WCd2MgO6 [R3, rhombohedral], under 7.5 GPa pressure by r2SCAN → unit-cell parameter a 5.363 Å, cell length c 13.32 Å, calculated density 7.943 g/cm^3, avg. NN distance r_NN 1.976 Å, d_min(W–first shell) 1.911 Å, first-shell W bond distance (max.) 1.912 Å
PbAgBr3 [Pm, monoclinic], +1.2% (001) biaxial strain by r2SCAN → unit-cell parameter a 6.091 Å, cell parameter along the b axis 4.501 Å, cell length c 7.412 Å, calculated density 4.949 g/cm^3, avg. NN distance r_NN 2.826 Å, d_min(Br–first shell) 2.662 Å
rhombohedral Bi2Te3 [R-3m], -3.6% uniaxial strain along [1-100] by r2SCAN+D3(BJ) → unit-cell parameter a 4.288 Å, cell length c 31.82 Å, calculated density 7.699 g/cm^3, avg. NN distance r_NN 3.073 Å, d_min(Bi–first shell) 3.032 Å, first-shell Bi bond distance (max.) 3.249 Å [experiment: unstrained Bi2Te3 (tetradymite, R-3m): a = 4.38, c = 30.45 Å (298 K), density 7.73 g/cm³]
alpha-germanium nitride by r2SCAN → unit-cell parameter a 8.215 Å, cell length c 5.940 Å, calculated density 5.242 g/cm^3, avg. NN distance r_NN 1.832 Å, d_min(Ge–first shell) 1.824 Å, first-shell Ge bond distance (max.) 1.849 Å [experiment: a = 8.202, c = 5.941 Å (α), density 5.25 g/cm³ (α)]